- alpha-quartz SiO2, complex of fluorine substituting for oxygen and the oxygen vacancy, spin-polarized, total moment 1 μB at charge state +2 and 0 μB at charge state +1, not the lowest-energy structure but a metastable one at charge state +1: HISS (remark: one charge is never the lowest (negative U); the pair isn't bound at some charges; such barriers missed their lab check, and real ones can be far lower) Marcus capture barrier (electron capture at charge +2) 2.03 eV, classical capture barrier from the configuration-coordinate curves (hole capture at charge +1) 0.54 eV, Marcus capture barrier (hole capture at charge +1) 0.24 eV